Computed values

* La6IrO12 (R-3): LDA+SOC net magnetization 0.13 μB per atom
* phi-AgIn2 (I4/mcm): DFT (PBEsol) density of states within about 0.2 eV of the Fermi energy 0.392 states/eV per atom, Drude plasma energy ħω_p averaged over directions 8.141 eV, ab-plane unscreened plasma frequency 8.335 eV, intraband plasma frequency ω_p (E ∥ c) 7.739 eV, ρ × λ (directional average) 9.364 10⁻¹⁶ Ω m², basal-plane resistivity scaling figure of merit (ρ_0λ) 9.004 10⁻¹⁶ Ω m²
* ordered Cd0.25Zn0.75O (R3m): PET-MAD-S 1.6 (machine-learned potential) Voigt–Reuss–Hill shear modulus 30.80 GPa, polycrystalline Young's modulus (Hill) 85.77 GPa, single-crystal elastic constant C11 184.0 GPa, single-crystal elastic constant C12 103.7 GPa, single-crystal elastic constant C13 97.19 GPa, single-crystal elastic constant C33 237.7 GPa
* ordered In0.5Al0.25Ga0.25Se (I-42m): PET-MAD-S 1.6 (machine-learned potential) heat of formation -0.72 eV per atom
* ScNbRuFe (F-43m): AM05+SOC computed E_g 0.00 eV
* TiGa2Al (I-4m2): DFT (PBEsol) V/N 15.3 Å³ per atom
* SnSi3Ge3C (Cm): DFT (PBEsol) heat of formation 0.27 eV per atom
* TiGeSi (Cmmm): MS0 computed E_g 0.00 eV
* Ti3Pd5 (P4/mmm), +3% equibiaxial strain in (001), other strain components zero: MACE-MPA-0 (machine-learned potential) lowest Γ-point phonon frequency excluding acoustic modes (imaginary reported as negative) 53.09 1/cm
* Al5P2As2Sb (Imm2): DFT (r2SCAN) V/N 23.1 Å³ per atom
* ordered Ba1.5Sr0.5ZnBiSb (Pm): DFT (LDA) (remark: doubtful: it includes the strain energy of another functional's geometry) heat of formation -0.78 eV per atom
* Ba2SbCl (R-3m): rSCAN harmonic mean of the directional hole effective masses 0.711 mₑ
* VNi2Zn (P4/mmm): hybrid DFT (HSE06) density of states within about 0.2 eV of the Fermi energy 0.372 states/eV per atom, average band velocity magnitude at E_F 5.396 10⁵ m/s
* hexagonal InGaO3 (P63/mmc): DFT (r2SCAN) (remark: without LO-TO splitting) highest optical phonon frequency at Γ 675 1/cm
* Ba3AlO5 (I4/mcm): AM05 density of states within about 0.4 eV of the Fermi energy 0.815 states/eV per atom
* LaAlS2 (Pmn21): PET-OMat-S (machine-learned potential) Debye temperature (elastic) 338.9 K